Calculated properties

the Wulff shape of β (C2/m) Ga2O3, with water at a chemical potential of -1.5 eV from a free molecule's energy at 0 K, built from the faces (-201), (001), (010), (100)
functional: r2SCAN+rVV10
remark: not checked against measurements
(100) facet share of the total surface area: 36 %
(001) facet share of the total surface area: 24 %
(-201) facet share of the total surface area: 15 %
(010) facet share of the total surface area: 26 %

Wulff shape of θ (C2/m) Al2O3, with water at a chemical potential of -1.5 eV from a free molecule's energy at 0 K, built from the faces (-201), (001), (010), (100)
functional: r2SCAN+rVV10
remark: not checked against measurements
(100) facet share of the total surface area: 34 %
(001) facet share of the total surface area: 24 %
(-201) facet share of the total surface area: 18 %
(010) facet share of the total surface area: 24 %